Calculated properties

Compound	Space group	System	Functional	Remark	Result
Pb₃SI₃Br	P2₁/m	(001) surface plane, I-terminated, with Pb beneath, from the bulk band edges	HSE06	-	ionization potential 6.01 eV
VAs	Cmcm	neutral V vacancy, V-rich	r2SCAN	-	unrelaxed formation energy 2.40 eV; change of net moment 2.1 μB
PrFeGe3	I4mm	(001) surface, ending in Ge over Pr	r2SCAN	-	work function 4.37 eV
Ga4SnSb2Se	I-42m	(001) surface, ending in half a plane of Ga over 2 Sb, from the bulk band edges	HSE06	-	ionization potential 4.62 eV
Ba₃Al₂P₄	Pnma	(001) surface plane, P-terminated, with 2 Al beneath, from the bulk band edges	HSE06	-	ionization potential 5.24 eV
hafnon (hafnium silicate)	-	La-Y pair (La_Hf–Y_Hf)	HSE06	a lower state of La_Hf–Y_Hf(+1) may be missing	binding energy (positive if they attract) (La_Hf(+1) + Y_Hf(0) → La_Hf–Y_Hf(+1)) 0.12 eV
zinc blende Ge₀.₅Si₀.₅	-	Fe replacing Ge	r²SCAN with HSE06 band edges	further charges may be stable	emission width at 300 K (electron capture at charge 0) 0.25 eV
Mg₂Pt₃O₈	C2/m	O vacancy, Wyckoff site 4i, x = 0.1, y = 0, z = 0.36	r²SCAN with HSE06 band edges	further charges may be stable	unpaired electrons (charge 0) 0.00; unpaired electrons (charge -1) 1
Sr3YFeO6	R-3c	(11-20) surface, ending in 2 Sr over 2 O	r²SCAN+U	-	outer atoms move out from slab middle (Sr) -0.23 Å
Tl2HfSe3	P21/m	As on Se's site, site 2e at 0.69 0.25 0.01	HSE06	-	transition level above valence band (0/-1) 0.00 eV; transition level below conduction band (0/-1) 1.02 eV
YScO₃ (yttrium scandate)	R-3	(0001) surface plane, Y-terminated, with 3 O beneath, from the bulk band edges	r2SCAN	-	ionization potential 3.94 eV
Sr₂Pt₂Ge	Fdd2	(100) surface plane, Sr-terminated, with Pt beneath	r2SCAN	-	work function 2.77 eV
chalcopyrite magnesium silicon phosphide	-	(001) surface plane, terminated by half a layer of P, with MgSi beneath, from the bulk band edges	HSE06	-	ionization potential 6.15 eV
Y₂ScInS₆	R3	Y vacancy, at (0, 0, 0.5) on Wyckoff site 3a, growth optimized to form this defect	r²SCAN with HSE06 band edges	further charges may be stable	formation energy with Fermi level in mid gap 2.55 eV
La₆WO₁₂	R-3	La self-interstitial, at the chemical potential limit most favorable to the defect	r²SCAN with HSE06 band edges	further charges may be stable	formation energy with Fermi level at valence band top (charge +3) -5.66 eV; formation energy with Fermi level at valence band top (charge +2) -2.60 eV; formation energy with Fermi level at valence band top (charge +1) 0.85 eV; formation energy with Fermi level at valence band top (charge 0) 4.12 eV
zinc blende ZnTe	-	H-H pair (Hᵢ–Hᵢ)	HSE06	shallow levels aren't counted	only stable charge 0 e
ZnTi3N2	P63/mmc	(0001) surface, ending in Ti over N	r2SCAN	-	work function 4.82 eV
ZnPdPt2O6	Cmmm	(010) surface, ending in half a plane of ZnPd over 2 O	r2SCAN	-	surface energy 1.81 J/m2
AlN	-	S migration by the interstitial mechanism, wurtzite, charge 0	RPA+ on HSE06's orbitals	this method missed its lab check	migration barrier (in all three dimensions) 1.38 eV
NiSb₃	Im-3	(110) surface plane, terminated by 2 Sb, with Ni₂Sb₂ beneath	r2SCAN	-	work function 4.61 eV
Ga2TeSe2	I41md	(101) surface, ending in half a plane of Ga over Te, from the bulk band edges	r²SCAN+rVV10	-	electron affinity 3.71 eV
Ca2CuAl	R3m	-	r²SCAN+rVV10	-	formation energy -0.15 eV/atom
4H-silicon carbide	P6₃mc	O-Sc pair (O_C–Sc_Si)	HSE06	-	transition level above valence band (+1/0) 2.49 eV; transition level below conduction band (+1/0) 0.65 eV; transition level above valence band (0/-1) 2.63 eV; transition level below conduction band (0/-1) 0.51 eV
ordered AgSn₀.₅Ge₀.₅S₂	Pmn2₁	Sb replacing Ge, at the chemical potential limit most favorable to the defect	r²SCAN with HSE06 band edges	-	formation energy with Fermi level in mid gap 1.14 eV
YMo2SbO9	C2/c	Sb on Y's site, site 4e at 0 0.67 0.25	DD-RSH-CAM	-	transition level above valence band (0/-1) 4.23 eV; transition level below conduction band (0/-1) 1.23 eV
PtF₄ (platinum tetrafluoride)	Fdd2	electron self-trapping	r2SCAN	-	trapping energy 0.37 eV; level below conduction band 0.87 eV; distortion energy 0.50 eV; hopping barrier 0.16 eV
ordered MgTe₀.₂₅Se₀.₇₅	R3m	Se-on-Te antisite defect	DD-RSH-CAM	-	transition level above valence band (+1/0) 0.06 eV; transition level below conduction band (+1/0) 3.17 eV
RhTe6Br3	R-3c	(02-21) surface, ending in 2 Te over Te	r²SCAN+rVV10	-	filled surface states above valence top 0.46 eV; tensile surface stress averaged over directions 0.3 N/m
ordered CdSnSb₀.₅P₁.₅	C2	O replacing P, Wyckoff site 2b, x = 0, y = 0.77, z = 0.5, growth conditions minimizing the defect formation energy	r²SCAN+rVV10 with HSE06 band edges	further charges may be stable	formation energy with Fermi level in mid gap 1.72 eV
CaY2ZrO6	R3	N on O's site, site 9b at 0.01 0.37 0.78	HSE06	-	transition level above valence band (+3/+2) 1.48 eV; transition level below conduction band (+3/+2) 4.75 eV; transition level above valence band (0/-1) 2.36 eV; transition level below conduction band (0/-1) 3.87 eV
LaBi₃Te₆	P2₁/m	Mg replacing La, at the chemical potential limit most favorable to the defect	r²SCAN+rVV10 with HSE06 band edges	-	formation energy with Fermi level in mid gap 0.75 eV
M'-yttrium tantalate	P2/c	Y vacancy	r²SCAN with HSE06 band edges	-	transition level above valence band (-2/-3) 1.65 eV; transition level below conduction band (-2/-3) 4.03 eV